First-principles data

## orthorhombic chromium tetraboride [Immm]
AM05 results
density of states within about 0.4 eV of the Fermi energy: 0.128 states/eV per atom

## A15 V₃Ge [Pm3̄n], germanium-site chromium (Cr_Ge), 1 in 8
mBEEF results
density of states within about 0.4 eV of the Fermi energy: 1.110 states/eV per atom

## trigonal InNb₆S₈ [P3], neutral indium on the sulfur site (InS) (site 4 of 4), 30-atom cell
DFT-r2SCAN results
density of states within about 0.4 eV of the Fermi energy: 0.338 states/eV per atom

## trigonal palladium silicide [P31m], palladium-site manganese (MnPd) (11-fold site), 1 in 18
DFT-r2SCAN results
density of states within about 0.4 eV of the Fermi energy: 0.200 states/eV per atom
spin polarisation near the Fermi level: -19.62 %
total spin magnetic moment of the cell: 4.145 Bohr magnetons
maximum spin magnetic moment on a single atom: 4.102 Bohr magnetons

## monoclinic BiZnBaSb [C2/m], neutral carbon in an interstitial position (Cᵢ), 32-atom cell
v2-sregTM results
density of states within about 0.4 eV of the Fermi energy: 0.233 states/eV per atom

## tetragonal Sn₂Zr₆O [P4/mnc]
BEEF-vdW results
density of states within about 0.4 eV of the Fermi energy: 0.715 states/eV per atom

## rhombohedral PtIrSr₂ [R3m]
DFT-PBEsol results
density of states within about 0.4 eV of the Fermi energy: 0.852 states/eV per atom

## trigonal In₃Ag₅ [P3m1], neutral silver vacancy (VAg) (site 1 of 5), 32-atom cell
N12 results
density of states within about 0.4 eV of the Fermi energy: 0.333 states/eV per atom

## GdIn [R-3m]
PBEsol+SOC results
density of states within about 0.4 eV of the Fermi energy: 1.801 states/eV per atom
maximum spin magnetic moment on a single atom: 6.786 Bohr magnetons
magnitude of the largest atomic orbital magnetic moment: 0.099 Bohr magnetons

## Nb2Mn3Pt [R-3m]
mBEEF results
density of states within about 0.4 eV of the Fermi energy: 0.918 states/eV per atom

## monoclinic TaTi₄Ge₃ [C2/c], germanium-site aluminum (AlGe) (next to 2 Ge and 8 Ti), 1 in 12
DFT-HSE06 results
density of states within about 0.4 eV of the Fermi energy: 0.503 states/eV per atom

## Nb2Pd9Bi [P4/mmm], neutral Pd vacancy (site 4 of 4), 24-atom cell
HSEsol results
density of states within about 0.4 eV of the Fermi energy: 0.489 states/eV per atom